Within transition-state theory on rev-vdW-DF2//r2SCAN+rVV10, the etch step (*Si)2(*SiH)SiH + NF2(g) → (*Si)2(*SiH)Si• + NHF2(g) (NF2• taking H) on H-terminated Si(100)-(2×1) (one H per dimer atom) (in-plane cell area of 1.18 nm²) (remark: r2SCAN+rVV10 missed its lab check on barriers; semilocal DFT tends to lower or remove radicals' barriers) is found to have a log10 of the reaction rate per free site in s⁻¹ from the gas phase at 1 Torr and 25 °C of 0.0, a log10 of the reaction rate per free site in s⁻¹ from the gas phase at 1 Torr and 250 °C of 1.1, a log10 of the reaction rate per free site in s⁻¹ from the gas phase at 1 Torr and 600 °C of 1.9 and a log base 10 of the per-second reaction rate constant of the adsorbed species at 25 °C of 8.3.

Within transition-state theory on HSE06-D3(BJ)//r2SCAN+rVV10 with a CCSD(T) cluster correction, the etch step (*O)3Si(OH) + H3PO4(g) → (*O)2Si(OH)(OPO(OH)2) + *OH (H3PO4 breaking the Si-O back bond) on a-SiO2 with 4.1 surface OH sites per nm² (initial d(Si-O) = 1.59, 1.62, 1.64, 1.65 Å at the reacting Si, 1.65 Å bond broken, cell area 1.45 nm²) (remark: r2SCAN+rVV10 missed its lab check on barriers; a higher saddle may lie on the way; one patch of a glass that a learned potential made; one site of one small amorphous model; the surface is metastable, as it has a lower form) is found to have a log10 of the reaction rate per free site in s⁻¹ from the gas phase at 1 Torr and 600 °C of 0.8, a log base 10 of the per-second reaction rate constant of the adsorbed species at 25 °C of -7.4, a log base 10 of the per-second reaction rate constant of the adsorbed species at 250 °C of 1.2 and a log base 10 of the per-second reaction rate constant of the adsorbed species at 600 °C of 5.8.

The reaction N-H* + Si2H6 → N-SiH3* + SiH4 (first ligand exchange) on β-Si3N4(0001) with 6.0 NH2 and 6.0 NH per nm² (1.50 nm² cell) was studied in transition-state theory on ωB97M-V//r2SCAN+rVV10 (remark: r2SCAN+rVV10 missed its lab check on barriers), where its log10 of the reaction rate per free site in s⁻¹ from the gas at 1 Torr and 100 °C equals -12.0, its log10 of the reaction rate per free site in s⁻¹ from the gas at 1 Torr and 200 °C equals -9.1, its log10 of the reaction rate per free site in s⁻¹ from the gas at 1 Torr and 300 °C equals -7.2, its log10 of the reaction rate per free site in s⁻¹ from the gas at 1 Torr and 400 °C equals -5.8, its log10[k(100 °C)/s⁻¹], starting from the adsorbed state equals -5.9 and its log10[k(200 °C)/s⁻¹], starting from the adsorbed state equals -2.1.

The etch step (*Ge)(*GeCl)(*Si)SiCl + Cl2(g) → (*Ge)(*Si)SiCl2 + *GeCl2 (Cl2 breaking the Si-Ge dimer bond) on Si0.5Ge0.5(100)-2×1 capped with one Cl per dimer atom (cell area 1.22 nm²) was studied in transition-state theory on r2SCAN+rVV10 (remark: this method missed its lab check on barriers; a lower path may exist; one random arrangement of the alloy), where its log10 of the reaction rate per free site (s⁻¹) from the gas at 1 Torr and 25 °C equals -14.9, its log10 of the reaction rate per free site (s⁻¹) from the gas at 1 Torr and 250 °C equals -7.7, its log10 of the reaction rate per free site (s⁻¹) from the gas at 1 Torr and 600 °C equals -3.6, its log10 of the kinetic constant in s⁻¹ for the adsorbed molecule passing over the barrier at 25 °C equals -8.2 and its log10 of the kinetic constant in s⁻¹ for the adsorbed molecule passing over the barrier at 250 °C equals 0.2.

Within transition-state theory on HSE06-D3(BJ)//r2SCAN+rVV10, the reaction GeH4(g) + Cl* → H* + GeH3Cl(g) (exchange with a surface group; the two bonds swap partners) at a surface Ge atom on Cl-covered Ge(111) (1.25 nm² cell) (remark: not checked against measurements) is found to have a log10 of the reaction rate per free site in s⁻¹ from the gas at 1 Torr and 300 °C of -12.0, a log10 of the reaction rate per free site in s⁻¹ from the gas at 1 Torr and 400 °C of -9.8, a log10 of the reaction rate per free site in s⁻¹ from the gas at 1 Torr and 500 °C of -8.2 and a log10[k(300 °C)/s⁻¹], starting from the adsorbed state of -4.8.

Within transition-state theory on rev-vdW-DF2//r2SCAN+rVV10, the ligand transfer F* + BCl3 → Cl* + BFCl2, which hands Cl to a top Al atom (originally bonded to 3 O and 3 F; already with 2 Cl in place of as many F) on α-Al2O3(0001) slab with a fluorinated surface holding 15.3 F per nm² (cell area 1.37 nm²) (remark: r2SCAN+rVV10 missed its lab check on barriers; a lower path may exist; a surface atom is also pulled from its site; this method's largest rise lies between other states) is found to have a log10 of the reaction rate per free site (s⁻¹) from the gas at 1 Torr and 150 °C of -12.0, a log10 of the reaction rate per free site (s⁻¹) from the gas at 1 Torr and 250 °C of -8.9, a log10 of the reaction rate per free site (s⁻¹) from the gas at 1 Torr and 350 °C of -6.7, a log10 of the kinetic constant in s⁻¹ for the adsorbed molecule passing over the barrier at 150 °C of -4.3, a log10 of the kinetic constant in s⁻¹ for the adsorbed molecule passing over the barrier at 250 °C of -0.6 and a log10 of the kinetic constant in s⁻¹ for the adsorbed molecule passing over the barrier at 350 °C of 1.8.